{"formula": "Al₂PtIrMn₂Ti₂", "sg": "#115", "case": "193Ir Mössbauer spectrum", "xc": "r2SCAN meta-GGA", "isomer shift against Ir metal (Ir) [mm/s]": 1.16}
{"formula": "IrRh₄Sr₂Sb₃", "sg": "#115", "case": "193Ir Mössbauer spectrum", "xc": "r2SCAN meta-GGA", "isomer shift against Ir metal (Ir) [mm/s]": 0.56}
{"formula": "IrCo₂Fe", "sg": "#225", "case": "193Ir Mössbauer spectrum", "xc": "r2SCAN meta-GGA", "isomer shift against Ir metal (Ir) [mm/s]": 0.64}
{"formula": "Ir₃CoK₄S₈", "sg": "#166", "case": "193Ir Mössbauer spectrum", "xc": "r2SCAN meta-GGA", "isomer shift against Ir metal (Ir) [mm/s]": -0.80}
{"formula": "CuIrNiSr", "sg": "#160", "case": "193Ir Mössbauer spectrum", "xc": "r2SCAN meta-GGA", "isomer shift against Ir metal (Ir) [mm/s]": 1.22}
{"formula": "Al₃Ir₂NiHfSc₂", "sg": "#38", "case": "193Ir Mössbauer spectrum", "xc": "r2SCAN meta-GGA", "isomer shift against Ir metal (Ir) [mm/s]": 2.01}
{"formula": "Ga₄IrRh₂Ca", "sg": "#166", "case": "193Ir Mössbauer spectrum", "xc": "r2SCAN meta-GGA", "isomer shift against Ir metal (Ir) [mm/s]": -1.11}
{"formula": "Ir₂CoCa₂", "sg": "#71", "case": "193Ir Mössbauer spectrum", "xc": "r2SCAN meta-GGA", "isomer shift against Ir metal (Ir) [mm/s]": 2.17}
{"formula": "LaTiIr2Ga", "sg": "I-4m2", "case": "193Ir Mössbauer spectrum", "xc": "r2SCAN meta-GGA", "isomer shift against Ir metal (Ir) [mm/s]": 1.95}
{"formula": "Ga₇Ir₃", "sg": "#229", "case": "193Ir Mössbauer spectrum", "xc": "r2SCAN meta-GGA", "isomer shift against Ir metal (Ir) [mm/s]": 0.16}
{"formula": "Y3Sc3IrTe2", "sg": "P-62m", "case": "193Ir Mössbauer spectrum", "xc": "r2SCAN meta-GGA", "isomer shift against Ir metal (Ir) [mm/s]": 2.39}
{"formula": "IrRuBaGe₂", "sg": "#119", "case": "193Ir Mössbauer spectrum", "xc": "r2SCAN meta-GGA", "isomer shift against Ir metal (Ir) [mm/s]": -0.47}
{"formula": "Sc4Co2NiIr", "sg": "R-3m", "case": "193Ir Mössbauer spectrum", "xc": "r2SCAN meta-GGA", "isomer shift against Ir metal (Ir) [mm/s]": 2.10}
{"formula": "IrRuKO₆", "sg": "#149", "case": "193Ir Mössbauer spectrum", "xc": "r2SCAN meta-GGA", "isomer shift against Ir metal (Ir) [mm/s]": 0.66}
{"formula": "IrSbSe₄", "sg": "#12", "case": "193Ir Mössbauer spectrum", "xc": "r2SCAN+rVV10", "isomer shift against Ir metal (Ir) [mm/s]": -0.79}
{"formula": "Ti6IrN", "sg": "P-1", "case": "193Ir Mössbauer spectrum", "xc": "r2SCAN meta-GGA", "isomer shift against Ir metal (Ir) [mm/s]": 2.18}
{"formula": "Ir₂Y₇Te₂", "sg": "#44", "case": "193Ir Mössbauer spectrum", "xc": "r2SCAN meta-GGA", "isomer shift against Ir metal (Ir) [mm/s]": 2.36}
{"formula": "ZnIrNi₂", "sg": "#8", "case": "193Ir Mössbauer spectrum", "xc": "r2SCAN meta-GGA", "isomer shift against Ir metal (Ir) [mm/s]": 0.62}
{"formula": "IrPtBa₂N₂", "sg": "#47", "case": "193Ir Mössbauer spectrum", "xc": "r2SCAN meta-GGA", "isomer shift against Ir metal (Ir) [mm/s]": 1.85}
{"formula": "CuIrRh", "sg": "#186", "case": "193Ir Mössbauer spectrum", "xc": "r2SCAN meta-GGA", "isomer shift against Ir metal (Ir) [mm/s]": 0.42}
{"formula": "IrCaNa₂Cl₈", "sg": "#10", "case": "193Ir Mössbauer spectrum", "xc": "r2SCAN+rVV10", "isomer shift against Ir metal (Ir) [mm/s]": -1.19}
{"formula": "YTiIr2Ga", "sg": "I-4m2", "case": "193Ir Mössbauer spectrum", "xc": "r2SCAN meta-GGA", "isomer shift against Ir metal (Ir) [mm/s]": 1.92}
{"formula": "ZnIrMgSc", "sg": "#216", "case": "193Ir Mössbauer spectrum", "xc": "r2SCAN meta-GGA", "isomer shift against Ir metal (Ir) [mm/s]": 1.49, "quadrupole splitting (Ir) [mm/s]": 0.00}
{"formula": "IrCoFeV", "sg": "#47", "case": "193Ir Mössbauer spectrum", "xc": "r2SCAN meta-GGA", "isomer shift against Ir metal (Ir) [mm/s]": 1.39}
{"formula": "CmIr₂", "sg": "#227", "case": "193Ir Mössbauer spectrum", "xc": "r2SCAN meta-GGA", "isomer shift against Ir metal (Ir) [mm/s]": 1.03}
{"formula": "IrRh₉Ni₂", "sg": "#123", "case": "193Ir Mössbauer spectrum", "xc": "r2SCAN meta-GGA", "isomer shift against Ir metal (Ir) [mm/s]": 0.75}
{"formula": "InIrY₄Ge₄", "sg": "#12", "case": "193Ir Mössbauer spectrum", "xc": "r2SCAN meta-GGA", "isomer shift against Ir metal (Ir) [mm/s]": -0.49}
{"formula": "IrRh₅Hf₄", "sg": "#12", "case": "193Ir Mössbauer spectrum", "xc": "r2SCAN meta-GGA", "isomer shift against Ir metal (Ir) [mm/s]": 1.12}
{"formula": "GaZnPdIr", "sg": "#99", "case": "193Ir Mössbauer spectrum", "xc": "r2SCAN meta-GGA", "isomer shift against Ir metal (Ir) [mm/s]": -1.19}
{"formula": "Ga₃IrCa₂", "sg": "#194", "case": "193Ir Mössbauer spectrum", "xc": "r2SCAN meta-GGA", "isomer shift against Ir metal (Ir) [mm/s]": 0.05}
{"formula": "IrRh₅Zr₄", "sg": "#12", "case": "193Ir Mössbauer spectrum", "xc": "r2SCAN meta-GGA", "isomer shift against Ir metal (Ir) [mm/s]": 1.27}
{"formula": "Ba3GdIrO6", "sg": "R-3c", "case": "193Ir Mössbauer spectrum", "xc": "r2SCAN meta-GGA", "isomer shift against Ir metal (Ir) [mm/s]": -1.85}